Computed values

With DFT (r2SCAN), we obtain for Pt2Sc (space group I4/mmm) a formation energy of -0.96 eV/atom. Calculations on NaLuS2O8 (space group P2_1/m) with DFT (r2SCAN) yield a formation energy of -2.21 eV/atom.